{"formula": "trigonal Pd2CuAl3(11-20) surface", "sg": "P-3m1, no. 164", "case": "4.3 Å thick film", "xc": "r²SCAN", "surface formation energy [J/m2]": 1.30}
{"formula": "monoclinic Sr3In4Al2(010) surface", "sg": "C2/m, no. 12", "case": "9.7 Å thick film", "xc": "vdW-DF", "electronic density of states near the Fermi level (within about 0.2 eV) [states/eV per atom]": 0.635}
{"formula": "rhombohedral SrNiAl2(11-20) surface", "sg": "R-3m, no. 166", "case": "8.3 Å thick film", "xc": "GGA-PBEsol", "electron work function [eV]": 3.57}
{"formula": "DyAlO3 perovskite(001) surface", "case": "10.3 Å thick film", "xc": "GGA-PBEsol", "remark": "doubtful", "ionization potential [eV]": 4.73}
{"formula": "trigonal YPdAs", "sg": "P31m, no. 157", "case": "neutral Pd monovacancy (V_Pd), 27-atom supercell, referenced to the pure elements", "xc": "r²SCAN", "E_f [eV]": 1.03}
{"formula": "Mg2Sc2Au2AgZn", "sg": "P-4m2", "xc": "HISS", "electronic density of states near the Fermi level (within about 0.4 eV) [states/eV per atom]": 0.407}
{"formula": "tetragonal TaPd5Zn4(110) surface", "sg": "P4/mmm, no. 123", "case": "4.0 Å thick film", "xc": "r²SCAN", "surface formation energy [J/m2]": 1.71}
{"formula": "cubic VMn2As(110) surface", "sg": "Fm-3m, no. 225", "case": "16.0 Å thick film", "xc": "GGA-PBEsol", "remark": "doubtful", "electronic density of states near the Fermi level (within about 0.2 eV) [states/eV per atom]": 0.609, "spin polarization around the Fermi energy [%]": -29.76, "maximum local spin moment [μ_B]": 1.445}